| Compound | Space group | Case | Method | Remark | ⟨d(Si–P)⟩ (defect Si, 4 neighbors, 64-site cell, 1 k-point) [Å] | Total spin magnetic moment [μB] |
|---|---|---|---|---|---|---|
| zinc-blende InP | F-43m | Cd on In's site next to Si on In's site, charge 0, Cs symmetry | r²SCAN | further local modes may be missing | 2.311 | 0 |